Simulation summary

| crystal | space group | case | observed | method | result |
|---|---|---|---|---|---|
| berndtite (tin disulfide) | P-3m1, trigonal | sheared by +0.75% between the [0001] and [11-20] axes | unstrained SnS2 (CdI2 type (C6), P-3m1): smallest direct gap 2.88 eV (direct transition, optical absorption) | HSE06+D3 | calculated E_g (direct) 2.825 eV; E_strained − E_unstrained 0.025 meV atom⁻¹; shearing stress 0.044 GPa |
| Mg2Cd2SSe3 | P3m1 | - | - | HSE | calculated E_g (direct) 2.288 eV |
| InGaPSb | Pmm2, orthorhombic | - | - | r²SCAN | calculated E_g (direct) 0.249 eV |
| Rb2CdO2 | I4/mmm, tetragonal | - | - | GGA-PBEsol | calculated E_g (direct) 1.738 eV |
| InAl4P5 | Imm2, orthorhombic | sheared by +4.5% between the [100] and [001] axes | - | HSE | calculated E_g (direct) 2.099 eV |
| Fr2LuAgBr6 | Fm-3m, cubic | -0.75% [110] uniaxial strain | - | HSE | calculated E_g (direct) 4.627 eV |
| CaC2N2Se2 | C2/c | - | - | evGW0@r2SCAN | calculated E_g (direct) 5.712 eV |
| NaBaSF | P4/nmm, tetragonal | uniaxial ε_[001] = +3.6%, ε_⊥ = 0 | - | TM | calculated E_g (direct) 3.203 eV |
| InNbO3 | P4mm, tetragonal | - | - | evGW0@PBEsol | calculated E_g (direct) 3.042 eV |
| LiSiNO | Pmmn, orthorhombic | lattice parameters set to LiTiNO values | - | HSE | calculated E_g (direct) 4.237 eV |
| SrSbBiO6 | P312, trigonal | uniaxial ε_[11-20] = +3%, ε_⊥ = 0 | - | HSE | calculated E_g (direct) 3.159 eV |
| CsHI2 | I4/mcm | - | - | HSE | calculated E_g (direct) 4.847 eV; harmonic mean of the directional hole effective masses 0.996 m_e; Voigt–Reuss–Hill shear modulus 3.75 GPa; Hill-averaged Young's modulus 9.63 GPa; stiffness matrix element C11 12.91 GPa; stiffness matrix element C12 6.93 GPa |
| TeP2O6F2 | P-3, trigonal | (0001) biaxial strain, ε = +1% | - | HSE06+D3 | calculated E_g (direct) 5.050 eV; E_strained − E_unstrained 0.224 meV atom⁻¹; avg. in-plane stress (+ = tension) 0.500 GPa |
| AuAlS2 | P2/c, monoclinic | uniaxial ε_[001] = +2.25%, ε_⊥ = 0 | - | HSE | calculated E_g (direct) 2.404 eV; E_strained − E_unstrained 3.886 meV atom⁻¹; uniaxial stress (tension positive) 2.866 GPa |
| SrGeSeO6 | P312, trigonal | lattice parameters set to SrGeTeO6 values | - | DD-r2SCANH | calculated E_g (direct) 5.586 eV |
| AsSeCl | P3m1 | +3% biaxial strain in the (0001) plane, other dimensions held | - | vdW-DF-C09 | calculated E_g (direct) 0.973 eV |